amorphous-phase InGaZnO4, Ga atom (bonded to 4 O; 2.24 Å from the defect) at interstitial H (charge -1; as a hydroxyl; nearest metals Zn at 2.2 Å, Ga at 2.2 Å, Ga at 2.6 Å, Zn at 2.8 Å and In at 3.1 Å) | DFT-r2SCAN (remark: not checked against measurements; a learned potential made the glass; metals trap two of the electrons, and in HSE06 such forms are almost never as stable as charge +1; includes a lasting rearrangement of the glass; without the cell's charged background, about 0.2 eV higher per unit of positive charge; with the core hole its sign may differ) | initial-state ΔBE(Ga 1s) vs. the Ga mean in the defect-free film 0.10 eV | initial-state ΔBE(Ga 1s) vs. the same atom without the defect 0.01 eV
amorphous In-Ga oxide (In:Ga = 1:5), Ga atom (bonded to 4 O; 3.81 Å from the defect) at an O vacancy holding two H (charge 0; as two H on metals; the missing O was bonded to 3 Ga; nearest metals Ga at 2.0 Å, Ga at 2.0 Å, Ga at 2.5 Å, Ga at 3.2 Å and Ga at 3.6 Å) | DFT-r2SCAN (remark: not checked against measurements; a learned potential made the glass; with the core hole its sign may differ) | initial-state ΔBE(Ga 1s) vs. the Ga mean in the defect-free film -0.02 eV | initial-state ΔBE(Ga 1s) vs. the same atom without the defect 0.05 eV